{"compound": "GaIn3As3Sb", "space_group": "Amm2", "method": "LDA", "energy of formation [eV/atom]": -0.18}
{"compound": "NaAu3ZrTe4", "space_group": "Imm2", "method": "SevenNet-l3i5 (machine-learned potential)", "energy of formation [eV/atom]": -0.47}
{"compound": "Ga2In", "space_group": "I4/mmm", "method": "HSE06", "remark": "doubtful: the k-mesh, or the interpolation on it, may be too coarse", "density of states within about 0.2 eV of the Fermi level [states/eV per atom]": 0.310, "mean Fermi velocity [10⁵ m/s]": 13.26}
{"compound": "GaZnPdIr2FeTi2", "space_group": "I212121", "system": "-1.2% axial strain in the [100] direction", "method": "HSE06", "calculated band gap [eV]": 0.00}
{"compound": "TiGdO3", "space_group": "P63/mmc", "method": "PBEsol", "density of states within about 0.2 eV of the Fermi level [states/eV per atom]": 0.757, "spin polarisation near the Fermi level [%]": -62.13, "largest spin moment on one atom [μB]": 6.718}
{"compound": "C4H6O2S2", "space_group": "P-1", "method": "r²SCAN+D3(BJ)", "remark": "doubtful", "hole mass (harmonic mean over directions) [m_e]": 5.775}
{"compound": "AgHfSi2", "space_group": "P4/nmm", "method": "r2SCAN", "volume [Å³/atom]": 16.6}
{"compound": "Zn2Cd3Se5", "space_group": "I-4m2", "method": "Stillinger-Weber (force field)", "bulk modulus [GPa]": 58}
{"compound": "RbSbF4", "space_group": "C2", "method": "HSE06", "remark": "doubtful: it includes the strain energy of another functional's geometry", "energy of formation [eV/atom]": -2.60}
{"compound": "NiCoRhV", "space_group": "Pmmm", "method": "PBEsol", "density of states within about 0.2 eV of the Fermi level [states/eV per atom]": 0.625, "mean Fermi velocity [10⁵ m/s]": 2.856, "spin polarisation near the Fermi level [%]": -37.74, "largest spin moment on one atom [μB]": 0.703, "magnetocrystalline anisotropy (positive for an easy axis) [meV/atom]": 0.007, "magnetocrystalline anisotropy per volume (positive for an easy axis) [MJ/m³]": 0.092}
{"compound": "HgCdSe2", "space_group": "P-4m2", "method": "PBEsol+D3(BJ)", "bulk modulus [GPa]": 65}
{"compound": "NbErPb2O6", "space_group": "Fm-3m", "method": "MACE-MPA-0 (machine-learned potential)", "remark": "without LO-TO splitting", "top optical phonon [cm-1]": 810}
{"compound": "KCsH2Cl4", "space_group": "I422", "method": "PBEsol", "remark": "without LO-TO splitting", "top optical phonon [cm-1]": 993}
{"compound": "BeMnSeTe", "space_group": "P3m1", "method": "r2SCAN", "volume [Å³/atom]": 24.1}
{"compound": "Al4Rh3Pt", "space_group": "Im-3m", "system": "in the unit cell of PtNi3Al4", "method": "WC", "density of states within about 0.2 eV of the Fermi level [states/eV per atom]": 0.495}
{"compound": "HgCaBaP2", "space_group": "P1", "system": "P1 atomic arrangement with 64% mixed pairs", "method": "r2SCAN", "mean electron mass [m_e]": 0.19}
{"compound": "GaNiPtCu", "space_group": "P4/nmm", "system": "in the unit cell of PtAuNiGa", "method": "PBEsol+SOC", "density of states within about 0.2 eV of the Fermi level [states/eV per atom]": 0.508}
{"compound": "MnScGe", "space_group": "P-62m", "method": "r2SCAN", "energy of formation [eV/atom]": -0.69}
{"compound": "MoTiSe4", "space_group": "Cm", "method": "r²SCAN+D3(BJ)", "energy of formation [eV/atom]": -0.89}
{"compound": "MoRuSi", "space_group": "P-6m2", "method": "PBEsol", "volume [Å³/atom]": 13.7}
{"compound": "NiMo7", "space_group": "P2/m", "method": "MACE-MPA-0 (machine-learned potential)", "lowest optical phonon at the zone centre (negative if imaginary) [cm⁻¹]": 44.13}
{"compound": "Ni3PtFe3Mn", "space_group": "Imm2", "system": "(001) biaxial strain, ε = +0.5%", "method": "PBEsol", "density of states within about 0.2 eV of the Fermi level [states/eV per atom]": 1.005, "spin polarisation near the Fermi level [%]": 2.55, "largest spin moment on one atom [μB]": 2.690, "energy relative to the unstrained cell [meV/atom]": 0.469, "mean in-plane stress, positive in tension [GPa]": 1.214}
{"compound": "Bi4STe5", "space_group": "Cm", "method": "HSE06+D3(BJ)", "calculated smallest direct gap [eV]": 0.887}
{"compound": "SnIrHfLi", "space_group": "F-43m", "method": "BLYP", "calculated band gap [eV]": 1.59}